Simulation summary

[PBEsol+U] AmOCl (P4/nmm), (100) surface, 5.9 Å film (remark: doubtful: it includes the strain energy of another functional's geometry): E_surf = 0.88 J/m^2